Simulation summary

Task: estimate the unimolecular rate theory on r2SCAN-D4//PBE0-D3(BJ) result for gaseous CH3CH(CH3)NH2 (at 10 Pa with 100 Pa N2 as the bath gas) (remark: the same calculation in ωB97M-V missed its lab check on main-group rates).
Answer: upper bound on the total one-step unimolecular decomposition rate constant, as log10(k/s⁻¹), at 100 °C -23.6, upper bound on the total one-step unimolecular decomposition rate constant, as log10(k/s⁻¹), at 200 °C -14.5, upper bound on the total one-step unimolecular decomposition rate constant, as log10(k/s⁻¹), at 300 °C -8.5, upper bound on the total one-step unimolecular decomposition rate constant, as log10(k/s⁻¹), at 400 °C -4.4 and temperature at which the upper bound on the total single-step unimolecular decomposition rate constant reaches 0.01 s⁻¹ 480 °C

Q: What does DFT (PBEsol) give for Os4LaB4 [P4_2/n, No. 86] (r2SCAN-relaxed structure)?
A: The mean Fermi velocity v_F is 1.83 ×10⁵ m/s.

Task: estimate the r2SCAN+rVV10//rev-vdW-DF2 result for the bond scission of adsorbed HCN that gives CH* and N* on rhodium (111) (remark: the same calculation in rev-vdW-DF2 missed its lab check; the slab's lower magnetic state isn't used).
Answer: E_a from the adsorbed reactant 0.87 eV and E_a,app (from the gas-phase reactant) -0.92 eV

Q: What does rev-vdW-DF2//r2SCAN+rVV10 give for B2H6 adsorption on Si(100)-2×1 with a single Cl on each atom of every dimer (adsorbed as the whole molecule, 0.85 per square nanometre) (remark: not checked against measurements)?
A: The E_ad (negative values indicate attraction to the surface) is -0.17 eV.

Task: estimate the LAK on r2SCAN geometries result for an O atom (bonded to 3 In and 1 Zn; 3.61 Å from the defect) at an O vacancy (charge 0; the missing O was bonded to 1 In and 3 Zn; nearest metals In at 1.2 Å, Zn at 2.0 Å, Zn at 2.4 Å, Zn at 2.8 Å and Zn at 3.3 Å) in amorphous In-Ga-Zn-O (In:Ga:Zn = 3:1:1) (remark: such values missed their lab check; a learned potential made the glass).
Answer: ¹⁷O quadrupolar coupling constant C_Q 2.49 MHz

Task: estimate the r2SCAN ΔSCF result for a Nb_W center in 2H-tungsten(IV) sulfide (2H polytype, at the measured lattice, charge -1, atom: W with 6 S at 2.40 Å, 3.2 Å from the defect) (remark: such values missed their lab check, which had only other elements).
Answer: W 4f core-level shift relative to the perfect crystal -0.52 eV, initial-state contribution to the W 4f core-level shift relative to the perfect crystal -0.52 eV and screening contribution to the W 4f binding-energy shift with respect to the pristine crystal 0.00 eV

Task: estimate the r2SCAN meta-GGA result for one hydrogen atom at an oxygen vacancy site in a-InGaZnO4 (cooling rate of 270 K/ps) (charge: +1, H–Ga bond: 1.66 Å, H–In bond: 2.31 Å, nearest O to H: 2.62 Å) (remark: a learned potential made the glass; this method's wavenumbers just missed their lab check).
Answer: highest-frequency H vibrational mode (harmonic) 1477 cm-1 and net atomic charge of H from Bader analysis -0.47 e

Task: estimate the ωB97M-V//ωB97X-D3(BJ) result for the dissociation of TaCl3Br2⁻ into TaCl2Br2 and Cl⁻ in the gas phase (remark: not checked against measurements).
Answer: ΔE of dissociation at 0 K 2.73 eV

Task: estimate the DD-r2SCAN result for a Mo_i center in 4H-carborundum (global-minimum configuration found for each charge state) (remark: the spin is unsure; not checked against measurements).
Answer: lowest diagonal component of the elastic dipole tensor in its principal axes, for charge state +2 and a Fermi level at the valence band edge (positive if it swells the crystal) 9.2 eV, intermediate principal double-force moment of the defect (elastic dipole, positive = expansive), charge +2, Fermi level at the top of the valence band 25.5 eV and P_max(q = +2, E_F = E_VBM), largest eigenvalue of the elastic dipole tensor (positive = expansion) 30.2 eV

Task: estimate the HSE06 ΔSCF on r2SCAN geometries result for a nearest-neighbor V_O–N_O pair in ordered Hf0.5Zr0.5O2 [Pc, No. 7] (polar orthorhombic phase, Hf and Zr in alternate (001) planes, charge +3, on the O site with 2 Hf at 2.04 to 2.14 Å and 1 Zr at 2.17 Å and the O site with 2 Zr at 2.03 to 2.16 Å and 1 Hf at 2.13 Å, atom: O with 1 N at 1.51 Å, 1 Hf at 2.15 Å and 2 Zr at 2.18 to 2.23 Å, 1.5 Å from the defect) (remark: such values missed their lab check).
Answer: O 1s binding energy shift with respect to the corresponding site in the pristine bulk 2.72 eV and O 1s BE shift referenced to the mean over O sites in the pristine host 2.49 eV

Q: What does HSE06 hybrid DFT give for H_i near the interface of Al0.25Ga0.75N grown pseudomorphically on GaN(0001) (site in GaN, distance to interface 1 = 5.3 Å, GaN(0001) of Ga polarity next to Al0.25Ga0.75N, q = +1: bound to 1 N, q = -1: bound to 3 Ga) (remark: one site in one model; this method missed its lab check)?
A: The A_iso(1H) of the atom with the highest spin population, q = 0 is 1198.2 MHz.

Q: What does optB88-vdW//rev-vdW-DF2 give for iodine adatom layer on the NiSi(111) surface exposing both nickel and silicon (supercell area of 1.16 nm²) (remark: not checked against measurements; at best metastable in rev-vdW-DF2)?
A: The adlayer formation energy per adsorbate at 8.6/nm², with gas-phase I2 as the reference state is -0.90 eV.

Q: What does DFT-LDA give for Hf0.5Zr0.5O2 in the tetragonal P42/nmc phase with 6.25% germanium substitution on the cation sublattice (lattice-matched to the polar phase's (111) plane under -2% biaxial strain, own minimum-energy orientation, cation disorder from a single Hf15Zr15Ge2O64 SQS) (remark: not checked against measurements; the tetragonal cell is distorted, and is tetragonal only on average)?
A: The shortest axis of the pseudocubic unit cell is 5.010 Å, the intermediate edge length of the pseudocubic cell is 5.016 Å and the longest pseudocubic lattice constant is 5.140 Å.

Q: What does rev-vdW-DF2 give for an ordered monolayer of the sulfonic acid C10H5F17O3S (R-SO3H → RSO3* + H*, R = 1H,1H,2H,2H-perfluorodecyl, H* on a surface anion) on clean (111) facet of Cu2O (coverage 2.15 molecules nm⁻², 2 per surface cell) (remark: a non-stoichiometric surface may be more stable; includes a rearrangement of the surface)?
A: The total number of gauche linkages in the tails is 1 per cell, the average number of molecule–surface bonds is 1 per molecule and the average distance from the adsorbate's O to the surface Cu atoms it is bonded to is 1.87 Å.

Q: What does a mean-field microkinetic model on optB88-vdW//rev-vdW-DF2 (worse than guessing on published processes) give for thermal atomic layer deposition of Ir on Ir(211) from Ir(CH2CHCH2)3 and NH3, with Ir(CH2CHCH2)3 dosed first (doses: 10 Pa for 2 s then 100 Pa for 10 s, with 5 s purges) (remark: this model missed its lab check; every site acts as a step edge in the model; the precursor already loosens a ligand as it lands; the model has no sink for the precursor's carbon, so any that stays limits growth; no growth of Ir, with solid C favoured; that may be false, as this functional puts deposition too far uphill; a gap in growth may be false, as a full layer can jam in the model)?
A: The net Ir GPC at 200 °C is 0.019 atoms/nm².

Q: What does LAK on r2SCAN geometries give for an O atom (bonded to 1 Ga and 3 Zn; 3.83 Å from the defect) at interstitial H (charge -1; as a hydroxyl; nearest metals Zn at 2.4 Å, Zn at 2.4 Å, Zn at 2.6 Å, Ga at 2.7 Å and Ga at 2.8 Å) in amorphous In-Ga-Zn-O (In:Ga:Zn = 1:3:6) (remark: such values missed their lab check; a learned potential made the glass; metals trap two of the electrons, and in HSE06 such forms are almost never as stable as charge +1; includes a lasting rearrangement of the glass)?
A: The ¹⁷O quadrupolar coupling constant C_Q is 2.19 MHz.